DFT results

Task: estimate the RPBE on r2SCAN geometries result for Na impurity in MoSi2 (space group I4/mmm) (element-rich limits at μ_i = μ_i(pure element) or where a vacancy formation energy reaches zero, other compounds neglected) (remark: the same calculation in r2SCAN missed its lab check; may not be converged with the cell's size; this route is in doubt).
Answer: equilibrium activation energy of diffusion by Si vacancies, from its most stable site (Mo-rich) 2.43 eV and equilibrium activation energy of diffusion by Si vacancies, from its most stable site (Si-rich) 3.16 eV

Q: What does RPBE on r2SCAN geometries give for Pt impurity in NiSi (space group Pnma) (element-rich limits at μ_i = μ_i(pure element) or where a vacancy formation energy reaches zero, other compounds neglected) (remark: the same calculation in r2SCAN missed its lab check; may not be converged with the cell's size; this route is in doubt)?
A: The equilibrium activation energy of diffusion by Si vacancies, from its most stable site (Ni-rich) is 2.02 eV and the equilibrium activation energy of diffusion by Si vacancies, from its most stable site (Si-rich) is 4.79 eV.